DFT results

Q: What does DFT-PBEsol give for Y4Ir2AgAuC2 (I4/mmm) (remark: doubtful: the cell and its end members may not have kept one structure)?
A: The enthalpy of mixing ΔH_mix from the P4/mmm end members Y2IrAuC and Y2IrAgC is -0.900 meV atom⁻¹.